Computed values

* ε-TaN (10-10) surface [P-62m, No. 189], 10.6 Å thick film: r2SCAN work function 3.70 eV [experiment: TaN (phase not stated): work function = 4.3 eV (film, approximate, gate metal)]
* PtIn2 [Fm-3m], (111) surface, 14.9 Å film: PBEsol work function 4.03 eV
* ordered Ta0.75Nb0.25S2, two-dimensional crystal: r2SCAN work function 6.11 eV
* PdSeS (010) surface [P21/c, No. 14], 8.6 Å thick film: PBEsol work function 4.80 eV
* ordered Hf0.5Ti0.5Ge (010) surface [Amm2, No. 38], 3.8 Å thick film: PBEsol work function 4.15 eV
* rock-salt LuS [Fm-3m], (110) surface, 9.4 Å film: PBE work function 2.65 eV
* TaNbMo2Se8, sheet: r2SCAN work function 5.63 eV
* ordered Ta0.5Nb0.5P (010) surface [Imm2, No. 44], 6.6 Å thick film: PBEsol work function 4.80 eV
* HfSTe, two-dimensional crystal: AM05 work function 4.67 eV
* B20 NiSi (001) surface, 4.5 Å thick film: optB86b-vdW work function 4.89 eV [experiment: NiSi (Pnma): work function = 4.84 eV (approximate value)]
* NiCu2 (111) surface [Fm-3m, No. 225], 9.3 Å thick film: PBEsol work function 5.21 eV
* PdNiGe2 (100) surface [Pmn21, No. 31], 7.0 Å thick film: r2SCAN+rVV10 work function 4.64 eV